| compound | case | method | remark | decadic logarithm of the unimolecular rate constant in s⁻¹ for barrier crossing at 100 °C | decadic logarithm of the unimolecular rate constant in s⁻¹ for barrier crossing at 200 °C | decadic logarithm of the unimolecular rate constant in s⁻¹ for barrier crossing at 300 °C | decadic logarithm of the unimolecular rate constant in s⁻¹ for barrier crossing at 400 °C |
|---|---|---|---|---|---|---|---|
| hydroxylated α-cristobalite SiO₂(101) (single silanols, 4.9 OH/nm²) | reaction O-Zr(NEtMe)3* → O-Zr(NEtMe)(NMeCHMe)* + HNEtMe (hydrogen transfer between ligands; following O-H* + Zr(NEtMe)4 → O-Zr(NEtMe)3* + HNEtMe; the grafted Zr is bonded to one O and one OH of the surface), 1.63 nm² supercell | transition-state theory on r2SCAN+rVV10 | not checked against measurements; the products lie above the transition state | -3.2 | 0.3 | 2.5 | 4.1 |